DFT results

At the HSE06 ΔSCF on r2SCAN+rVV10 geometries level, a C atom (in CH3In; bonded to 3 H and In) of the adsorbed product of the step O-H* + O-InMe2* → (O)2InMe* + CH4 (earlier: InMe3 binds at O-H and loses Me as CH4) on amorphous SiO2 with 4.1 OH per nm² (coverage 0.69 per nm²) (remark: its lab check passed, but had no case like this; one small patch, and a learned potential made the glass; the surface is metastable, as it has a lower form; the product may have lower forms) shows a C 1s core-electron binding energy (CEBE) from the adsorbate-free substrate's vacuum level on a scale anchored to one measured line of 290.57 eV.